Simulation summary

* LaAuGa2Al4 (space group P4/mmm), Cd substituting for Ga, 1 in 8: DFT (r2SCAN) substitutional energy 0.62 eV
* SnGeSe3 (space group P-31m), Al substituting for Sn, 1 in 6: MS-B86bl (remark: doubtful: it includes the strain energy of another functional's geometry) substitutional energy -1.41 eV
* sodium manganese pyrophosphate (space group P-1), cadmium-on-sodium substitution (5-fold site), 1/8 substitution: hybrid DFT (HSE06) substitutional energy 3.69 eV
* CHfN2Zr2 (space group I4/mmm), silicon-on-carbon substitution, 1/5 substitution: MACE-MPA-0 (machine-learned potential) substitutional energy 3.51 eV
* potassium hexachlorocadmate (space group R-3c), mercury-on-cadmium substitution, 1/4 substitution: vdW-DF2 (remark: doubtful: it includes the strain energy of another functional's geometry) substitutional energy 1.51 eV
* Ag2HgS4Si (space group Pmn21), gold-on-mercury substitution, 1/4 substitution: vdW-DF3-opt1 (remark: doubtful: it includes the strain energy of another functional's geometry) substitutional energy 0.97 eV
* yttrium platinum nickel germanide Y2Pt3NiGe4 (space group C222), lanthanum-on-yttrium substitution, 1/6 substitution: DFT (r2SCAN) substitutional energy -0.28 eV
* nickel zinc oxide Ni3ZnO7 (space group R-3), sulfur-on-oxygen substitution (next to 3 Ni), 1/28 substitution: optB88-vdW (remark: doubtful: it includes the strain energy of another functional's geometry) substitutional energy 1.13 eV
* MoSTe (space group P63mc), nitrogen-on-sulfur substitution, 1/8 substitution: r²SCAN+D3(BJ) substitutional energy 1.89 eV
* Ca4PdAg intermetallic (space group P4/mcc), platinum-on-palladium substitution, 1/4 substitution: DFT (LDA) (remark: doubtful: it includes the strain energy of another functional's geometry) substitutional energy -0.70 eV
* orthorhombic Al6Mn, lithium-on-manganese substitution, 1/4 substitution: hybrid DFT (HSE06) substitutional energy 0.26 eV
* La2Pt4SnSi3 (space group C222), Ga substituting for Si (5-fold site), 1 in 9: DFT-PBEsol substitutional energy 0.33 eV